Computed values

According to HSEsol, GaAlBN3 in Imm2 has a calculated electronic band gap of 4.11 eV.
At the RS-DDH level, Rb2K3AuO2Te in Pmm2 shows a calculated electronic band gap of 3.51 eV.
According to r²SCANh, B3As2Sb in Imm2 (biaxially strained by -1.2% in the (010) plane) has a calculated electronic band gap of 1.34 eV.
At the HSE06 level, ordered Ga0.4Al0.6As in Cm (-1.6% axial strain in the [100] direction) shows a calculated electronic band gap of 1.94 eV.
At the PBE0 level, SrCaAl2Si2O8F2 in C2 (biaxially strained by -0.75% in the (010) plane) shows a calculated electronic band gap of 7.97 eV.
According to LDA, Al5N2SbP2 in Cm has a calculated electronic band gap of 0.00 eV.
At the r2SCAN level, YSH in P-6m2 (biaxially strained by -1.6% in the (11-20) plane) shows a calculated electronic band gap of 2.05 eV.
According to r²SCAN+D3(BJ), BiSBr in P21/m has a calculated electronic band gap of 1.83 eV. Experiment gives BiSBr (Pnma) an optical gap of 1.96 eV (optical absorption).
According to PBEsol, Hg3Zn4Se7 in I-4m2 (at the lattice parameters of Hg3Zn4S7) has a calculated electronic band gap of 0.38 eV.
At the HSE06 level, In2GaAl3As6 in P-4m2 shows a calculated electronic band gap of 1.61 eV.
At the HISS level, Rb2YH5 in I4mm shows a calculated electronic band gap of 4.51 eV.
At the r²SCAN+rVV10 level, beta-PbO in Pbcm (biaxially strained by +0.5% in the (100) plane) shows a calculated electronic band gap of 2.43 eV. In experiments on unstrained PbO (orthorhombic, Pbcm), the band gap is 2.7 eV (indirect).
According to PBEsol+SOC, Mn2OsSi in Pmmm (+2.4% biaxial strain in the (100) plane) (remark: doubtful) has a calculated electronic band gap of 0.00 eV.
According to MS1, SrCa2LaNi in P4/mmm (-1.5% biaxial strain in the (100) plane) has a calculated electronic band gap of 0.00 eV.
According to HSE06, Pb3MgS3Se in R3m has a calculated electronic band gap of 0.74 eV.
According to TASK, CaB2HfO6 in R-3c (-1.2% biaxial strain in the (0001) plane) has a calculated electronic band gap of 6.65 eV.
According to HSE06, MgLaNi2As2 in P-3m1 has a calculated electronic band gap of 0.00 eV.
At the WC level, Mg2AgZn2Hg in C2/m shows a calculated electronic band gap of 0.00 eV.
According to rev-vdW-DF2, ZrRh2Zn in Fm-3m has a calculated electronic band gap of 0.00 eV.
At the HISS+SOC level, BeCdSn2Bi4 in I-4 shows a calculated electronic band gap of 0.00 eV.
At the HSE06 level, La2YCd in P4/mmm shows a calculated electronic band gap of 0.00 eV.
According to HSE06, PdCd in Pm-3m has a calculated electronic band gap of 0.00 eV.
According to r2SCAN, Na2ThAs2 in P-3m1 (at the lattice parameters of Na2ThP2) has a calculated electronic band gap of 1.62 eV.
According to HSE06, La2AlCd in P4/mmm has a calculated electronic band gap of 0.00 eV.
According to WC, SiC in Imm2 (biaxially strained by +2.25% in the (010) plane) has a calculated electronic band gap of 0.37 eV. In the lab, unstrained SiC (4H, P63mc) shows a band gap of 3.3 eV (indirect).
At the HSE06 level, V2W in I4/mmm shows a calculated electronic band gap of 0.00 eV.
At the r²SCAN+D4 level, AgBa2TlI6 in R3 shows a calculated electronic band gap of 3.05 eV.
According to LDA, ZnTl2Cl2 in I4/mmm has a calculated electronic band gap of 2.17 eV.
According to BLYP, wurtzite-derived BeSiN2 (biaxially strained by +0.8% in the (001) plane) has a calculated electronic band gap of 5.51 eV.
At the rMS-RPBEl level, Ag2Hg2P2Se7S in P1 shows a calculated electronic band gap of 1.21 eV.
According to HSE06, Na3BrF2 in P-3m1 has a calculated electronic band gap of 3.89 eV.
At the r2SCAN level, WMoCoAl in F-43m shows a calculated electronic band gap of 0.00 eV.